Simulation summary

At the HSE06 hybrid DFT level, a (100) slab of Rb₂NiH₄ [I4/mmm, No. 139] (t_film = 11.7 Å) shows a calculated band-gap energy of 2.84 eV.
According to HSE06 hybrid DFT, the (100) surface of RhPd2Cu5 [I4/mmm] (5.7 Å film) has a calculated band-gap energy of 0.00 eV.